{"formula": "Cu2InAlS4", "sg": "I-42m", "case": "CB electrons", "xc": "HSE06 + SOC", "highest power factor over relaxation time (with a coefficient of at least 100 microvolt per K, 900 K) [×10¹⁰ W/(m K² s)]": 9.6}
{"formula": "Zn2SnSiP4", "sg": "I-4", "case": "p-type conduction", "xc": "HSE06 + SOC", "highest power factor over relaxation time (with a coefficient of at least 100 microvolt per K, 300 K) [×10¹⁰ W/(m K² s)]": 17}
{"formula": "AgZn2AlSe4", "sg": "I-42m", "case": "p-type conduction", "xc": "r2SCAN + SOC", "highest power factor over relaxation time (300 K) [×10¹⁰ W/(m K² s)]": 11, "highest power factor over relaxation time (600 K) [×10¹⁰ W/(m K² s)]": 30, "highest power factor over relaxation time (900 K) [×10¹⁰ W/(m K² s)]": 43}
{"formula": "half-Heusler YPdSb", "case": "p-type conduction", "xc": "HSE06 + SOC", "highest power factor over relaxation time (with a coefficient of at least 100 microvolt per K, 600 K) [×10¹⁰ W/(m K² s)]": 11, "highest power factor over relaxation time (with a coefficient of at least 100 microvolt per K, 900 K) [×10¹⁰ W/(m K² s)]": 24}
{"formula": "pavonite (AgBi3S5)", "case": "CB electrons", "xc": "HSE06 + SOC", "highest power factor over relaxation time (300 K) [×10¹⁰ W/(m K² s)]": 4.7, "highest power factor over relaxation time (600 K) [×10¹⁰ W/(m K² s)]": 9.8, "highest power factor over relaxation time (900 K) [×10¹⁰ W/(m K² s)]": 15}
{"formula": "Ba2SrSc2O6", "sg": "I4/mmm", "case": "holes", "xc": "HSE06 + SOC", "highest power factor over relaxation time (300 K) [×10¹⁰ W/(m K² s)]": 5.7, "highest power factor over relaxation time (600 K) [×10¹⁰ W/(m K² s)]": 14, "highest power factor over relaxation time (900 K) [×10¹⁰ W/(m K² s)]": 28}
{"formula": "monazite-type bismuth phosphate", "sg": "P2_1/c", "case": "CB electrons", "xc": "r2SCAN + SOC", "highest power factor over relaxation time (300 K) [×10¹⁰ W/(m K² s)]": 8.0, "highest power factor over relaxation time (600 K) [×10¹⁰ W/(m K² s)]": 15, "highest power factor over relaxation time (900 K) [×10¹⁰ W/(m K² s)]": 18}
{"formula": "ZnSiAsP", "sg": "Cc", "case": "CB electrons", "xc": "r2SCAN + SOC", "highest power factor over relaxation time (300 K) [×10¹⁰ W/(m K² s)]": 11, "highest power factor over relaxation time (600 K) [×10¹⁰ W/(m K² s)]": 32, "highest power factor over relaxation time (900 K) [×10¹⁰ W/(m K² s)]": 61}
{"formula": "LaY3O6", "sg": "C2", "case": "p-type conduction", "xc": "r2SCAN + SOC", "remark": "The holes are so heavy that they may hop rather than move in bands, which the calculation assumes", "highest power factor over relaxation time (300 K) [×10¹⁰ W/(m K² s)]": 5.8, "highest power factor over relaxation time (600 K) [×10¹⁰ W/(m K² s)]": 7.9, "highest power factor over relaxation time (900 K) [×10¹⁰ W/(m K² s)]": 8.9}
{"formula": "AgZn2F5", "sg": "Cmcm", "case": "CB electrons", "xc": "r2SCAN + SOC", "highest power factor over relaxation time (300 K) [×10¹⁰ W/(m K² s)]": 2.9, "highest power factor over relaxation time (600 K) [×10¹⁰ W/(m K² s)]": 8.0, "highest power factor over relaxation time (900 K) [×10¹⁰ W/(m K² s)]": 15}
{"formula": "alpha-beryllium chloride", "case": "CB electrons", "xc": "r2SCAN + SOC", "highest power factor over relaxation time (300 K) [×10¹⁰ W/(m K² s)]": 5.7, "highest power factor over relaxation time (600 K) [×10¹⁰ W/(m K² s)]": 19, "highest power factor over relaxation time (900 K) [×10¹⁰ W/(m K² s)]": 38}
{"formula": "CaSc2Te4", "sg": "P2/m", "case": "electrons", "xc": "r2SCAN + SOC", "remark": "The undoped crystal's own electrons and holes change the coefficient by 10 μV/K or more up to 10¹⁸ per cm³ at 300 K, up to 10¹⁹ at 600 K and up to 10²⁰ at 900 K, and the second set's often at heavier doping and lower temperature too. Those values hang on the gap, and on giving electrons and holes the same relaxation time. r2SCAN usually makes a gap too narrow. HSE06 gives these bands a gap of 0.54 eV", "highest power factor over relaxation time (300 K) [×10¹⁰ W/(m K² s)]": 8.1, "highest power factor over relaxation time (600 K) [×10¹⁰ W/(m K² s)]": 26, "highest power factor over relaxation time (900 K) [×10¹⁰ W/(m K² s)]": 46}
{"formula": "NbSeCl3", "sg": "P2/c", "case": "CB electrons", "xc": "HSE06 + SOC", "highest power factor over relaxation time (300 K) [×10¹⁰ W/(m K² s)]": 6.7, "highest power factor over relaxation time (600 K) [×10¹⁰ W/(m K² s)]": 11, "highest power factor over relaxation time (900 K) [×10¹⁰ W/(m K² s)]": 11}
{"formula": "Ag2TeSe2S", "sg": "Cc", "case": "p-type conduction", "xc": "r2SCAN + SOC", "remark": "The undoped crystal's own electrons and holes change the coefficient by 10 μV/K or more up to 10¹⁸ per cm³ at 600 K and up to 10¹⁹ at 900 K, and the second set's often at heavier doping and lower temperature too. Those values hang on the gap, and on giving electrons and holes the same relaxation time. r2SCAN usually makes a gap too narrow. HSE06 gives these bands a gap of 1.24 eV", "highest power factor over relaxation time (300 K) [×10¹⁰ W/(m K² s)]": 12, "highest power factor over relaxation time (600 K) [×10¹⁰ W/(m K² s)]": 29, "highest power factor over relaxation time (900 K) [×10¹⁰ W/(m K² s)]": 40}
{"formula": "InAl2P3", "sg": "Cc", "case": "p-type conduction", "xc": "HSE06 + SOC", "highest power factor over relaxation time (300 K) [×10¹⁰ W/(m K² s)]": 18, "highest power factor over relaxation time (600 K) [×10¹⁰ W/(m K² s)]": 51, "highest power factor over relaxation time (900 K) [×10¹⁰ W/(m K² s)]": 81}
{"formula": "B2 rubidium bromide", "case": "p-type conduction", "xc": "r2SCAN + SOC", "highest power factor over relaxation time (300 K) [×10¹⁰ W/(m K² s)]": 49, "highest power factor over relaxation time (600 K) [×10¹⁰ W/(m K² s)]": 80, "highest power factor over relaxation time (900 K) [×10¹⁰ W/(m K² s)]": 88}
{"formula": "thulium formate", "sg": "R3m", "case": "p-type conduction", "xc": "r2SCAN + SOC", "highest power factor over relaxation time (300 K) [×10¹⁰ W/(m K² s)]": 49, "highest power factor over relaxation time (600 K) [×10¹⁰ W/(m K² s)]": 76, "highest power factor over relaxation time (900 K) [×10¹⁰ W/(m K² s)]": 91}
{"formula": "ZrSnO4", "sg": "I41/a", "case": "holes", "xc": "r2SCAN + SOC", "highest power factor over relaxation time (300 K) [×10¹⁰ W/(m K² s)]": 24, "highest power factor over relaxation time (600 K) [×10¹⁰ W/(m K² s)]": 41, "highest power factor over relaxation time (900 K) [×10¹⁰ W/(m K² s)]": 45}
{"formula": "Li2Nb4O11", "sg": "C2/m", "case": "holes", "xc": "r2SCAN + SOC", "remark": "The holes are so heavy that they may hop rather than move in bands, which the calculation assumes", "highest power factor over relaxation time (300 K) [×10¹⁰ W/(m K² s)]": 8.3, "highest power factor over relaxation time (600 K) [×10¹⁰ W/(m K² s)]": 11, "highest power factor over relaxation time (900 K) [×10¹⁰ W/(m K² s)]": 15}
{"formula": "CsAl(NH2)4", "sg": "P4/n", "case": "CB electrons", "xc": "HSE06 + SOC", "highest power factor over relaxation time (300 K) [×10¹⁰ W/(m K² s)]": 2.6, "highest power factor over relaxation time (600 K) [×10¹⁰ W/(m K² s)]": 7.3, "highest power factor over relaxation time (900 K) [×10¹⁰ W/(m K² s)]": 13}
{"formula": "BaCaMgBi2", "sg": "Cmc2_1", "case": "CB electrons", "xc": "r2SCAN + SOC", "remark": "The undoped crystal's own electrons and holes change the coefficient by 10 μV/K or more up to 10¹⁸ per cm³ at 300 K, up to 10¹⁹ at 600 K and up to 10²⁰ at 900 K, and the second set's often at heavier doping and lower temperature too. Those values hang on the gap, and on giving electrons and holes the same relaxation time. r2SCAN usually makes a gap too narrow. HSE06 gives these bands a gap of 0.11 eV", "highest power factor over relaxation time (300 K) [×10¹⁰ W/(m K² s)]": 3.5, "highest power factor over relaxation time (600 K) [×10¹⁰ W/(m K² s)]": 10, "highest power factor over relaxation time (900 K) [×10¹⁰ W/(m K² s)]": 21}
{"formula": "ScAgGe", "sg": "P-62m", "case": "CB electrons", "xc": "HSE06 + SOC", "highest power factor over relaxation time (300 K) [×10¹⁰ W/(m K² s)]": 2.2, "highest power factor over relaxation time (600 K) [×10¹⁰ W/(m K² s)]": 2.6, "highest power factor over relaxation time (900 K) [×10¹⁰ W/(m K² s)]": 4.4}
{"formula": "TmMoO4Cl", "sg": "C2/m", "case": "holes", "xc": "HSE06", "highest power factor over relaxation time (300 K) [×10¹⁰ W/(m K² s)]": 28, "highest power factor over relaxation time (600 K) [×10¹⁰ W/(m K² s)]": 38, "highest power factor over relaxation time (900 K) [×10¹⁰ W/(m K² s)]": 43}
{"formula": "CaPd(BO3)2", "sg": "R-3", "case": "p-type conduction", "xc": "HSE06 + SOC", "highest power factor over relaxation time (300 K) [×10¹⁰ W/(m K² s)]": 37, "highest power factor over relaxation time (600 K) [×10¹⁰ W/(m K² s)]": 56, "highest power factor over relaxation time (900 K) [×10¹⁰ W/(m K² s)]": 63}